Calculated properties

We ran HSE06 on r²SCAN geometries on a Zn atom (bonded to 4 O; to 5 O without the defect; 2.45 Å from the defect) at an O vacancy (charge +2; the missing O was bonded to 2 In and 2 Zn; nearest metals Zn at 1.8 Å, Zn at 2.4 Å, In at 2.6 Å, Zn at 2.6 Å and In at 2.7 Å) in In-Zn-O in the amorphous phase (In:Zn at. ratio 1:3) (remark: such values missed their lab check; a learned potential made the glass) and found that its quadrupole coupling C_Q of ⁶⁷Zn is 21.9 MHz.
We ran ωB97M-V//ωB97X-D3(BJ) on the gas-phase abstraction pathway from SiH3I + H to SiH3 + HI and found that its reaction enthalpy at 298 K is 16.8 kJ/mol, its Gibbs energy of reaction at 100 °C and 1 bar is 2.5 kJ/mol, its Gibbs energy of reaction at 200 °C and 1 bar is -1.1 kJ/mol, its Gibbs energy of reaction at 300 °C and 1 bar is -4.4 kJ/mol and its Gibbs energy of reaction at 400 °C and 1 bar is -7.6 kJ/mol.